DFT results

r²SCAN+rVV10 predicts that Mg<sub>3</sub>Se<sub>2</sub>S (Cc) has a highest phonon frequency of 388 cm-1, a highest longitudinal phonon frequency at gamma of 388 cm-1, a mean phonon frequency of 212 cm-1, a Debye temperature of the mean phonon frequency of 407 K, a widest phonon gap of 45 cm-1 and a zero point energy of 39.4 meV/atom.
HSE06 + SOC predicts that electrons as charge carriers in LiMnO<sub>4</sub>·3H<sub>2</sub>O (P6<sub>3</sub>mc) (remark: The electrons are so heavy that they may hop rather than move in bands, which the calculation assumes) has a highest power factor over relaxation time (300 K) of 11 ×10¹⁰ W/(m K² s), a highest power factor over relaxation time (600 K) of 11 ×10¹⁰ W/(m K² s) and a highest power factor over relaxation time (900 K) of 8.8 ×10¹⁰ W/(m K² s).